{"compound": "Zr8Ge2C3N3", "space_group": "P-3m1", "method": "DFT (r2SCAN)", "number of 2p electrons per carbon atom in filled states": 3.3, "occupied C 2p band center relative to the Fermi level [eV]": -3.13, "number of 2p electrons per nitrogen atom in filled states": 4.1, "occupied N 2p band center relative to the Fermi level [eV]": -5.36}
{"compound": "AlVMoO7", "space_group": "Pnma", "method": "DFT (r2SCAN)", "bulk modulus B_0 [GPa]": 88}